Mg(0001) on TiSi2(001) (C54 structure) | r2SCAN+rVV10 | equilibrium interface separation d<sub>eq</sub> 2.40 angstrom